Calculated properties

| Crystal | System | Functional | Remark | Result |
|---|---|---|---|---|
| Ru(C2H5)Cp(CO)2 adsorbed on Ru(10-15) precovered with 8.9 O per nm² | 1.69 nm² cell | rev-vdW-DF2 | this method missed its lab check on clean surfaces; the layer rearranges into a higher form than its reference, and a lower one may exist; the layer has a lower arrangement that the search missed; the search may have missed a lower arrangement of the layer; it binds differently on the clean surface | adsorption energy penalty vs. the clean surface (positive = weaker binding) 1.54 eV |
| Co thermal ALD on Co(0001) with Co₂(CO)₈ as the precursor and H₂O₂ as the co-reactant | doses: 10 Pa for 2 s then 100 Pa for 10 s, with 5 s purges | a mean-field microkinetic model on r2SCAN+rVV10//rev-vdW-DF2 (worse than guessing on published processes) | this model missed its lab check; the model has no sink for the precursor's carbon, so any that stays limits growth; unlimited, CVD-like growth from an endless supply of gas | net Co growth per cycle at 100 °C 75 atoms/nm² |
| perovskite-structured KTaO₃ | (111) epilayer, biaxial strain +2%, SG Cm | r2SCAN+rVV10 | not checked against measurements | effective number of neighbours coordinating tantalum 5.9; largest deviation of Ta from its ideal lattice site 0.08 Å; largest deviation of O from its ideal lattice site 0.00 Å |
| MoCl₅ on GaN(0001) terminated by a 3:1 mix of OH and H₂O on the top Ga atoms | molecular adsorption, coverage 0.95 nm⁻² | HSE06-D3//r2SCAN+rVV10 | not checked against measurements; the slab has an unscreened polarization field; the surface is metastable, as it has a lower form; at best metastable, as a reacted form is lower in r2SCAN+rVV10; a bond of the surface opens | E_ad (negative values indicate attraction to the surface) -2.06 eV |